Crystal; Space group; Case; Method; Remark; Midgap formation energy [eV]; Equilibrium charge state for a mid-gap Fermi level [e]
HfZrO4; P-1; interstitial Mg, an ordered alloy, with the pure elements as reservoirs; rev-vdW-DF2 with HSE06 band edges; "a lower state may be missing; not checked against measurements"; -0.48; 2